DFT results

## aqueous cleavage of the Ti-N bond of Ti(OOH)(OH)2-NHTi(OH)3 (a cluster model of titanium nitride in peroxide) by HCl, via initial addition of the incoming ligand to the metal, 1 M etchant as a preformed complex, 3 added explicit waters
LC-ωPBE-D3(BJ)/SMD//B3LYP-D4 results
remark: this method missed its lab check; no saddle was found, so a constrained structure stands in for it; includes the metal's uptake of water; the metal may hold too few waters; forms with a further bridge, which can be much lower, were left out
Gibbs free energy of TS2 (Ti–N bond cleavage) relative to the separated reactants at 25 °C: 3.2 kJ/mol

## solution-phase oxidation by HO2⁻ of the Si–Sn linkage in SiH3–SnH3 (a cluster mimicking SiGeSn, with water as solvent), reactants plus 3 explicit H2O, etchant conc. 1 M, multistep oxidative route
LC-ωPBE-D3(BJ)/SMD//B3LYP-D4 results
remark: this method missed its lab check; no saddle was found, so a constrained structure stands in for it; in ωB97M-V/SMD it lies below a neighboring minimum, so is no barrier from that side
Gibbs free energy of TS2 (Si–Sn bond cleavage) relative to the separated reactants at 25 °C: 26.2 kJ/mol

## aqueous-phase Si–Cl cleavage through H3PO4 attack on a Si(SiH3)3–Cl cluster representing silicon after halogen etching, with 3 extra explicit water molecules and 1 M etchant, via an associative route
LC-ωPBE-D3(BJ)/SMD//B3LYP-D4 results
remark: this method missed its lab check; no saddle was found, so a constrained structure stands in for it
Gibbs free energy of TS2 (Si–Cl bond cleavage) relative to the separated reactants at 25 °C: 53.0 kJ/mol

## Si-O bond-breaking step in the aqueous etch of Si(CH3)(OH)2-OSi(OH)3 (low-k organosilicate glass cluster model) by two HF, explicit solvation by 3 extra waters, 1 molar etchant in preassociated form, associative channel
LC-ωPBE-D3(BJ)/SMD//B3LYP-D4 results
remark: this method missed its lab check; in ωB97M-V/SMD it lies below a neighboring minimum, so is no barrier from that side
ΔG(TS2, Si–O cleavage + 2 H transfers) vs. separated reactants at 25 °C: 54.5 kJ/mol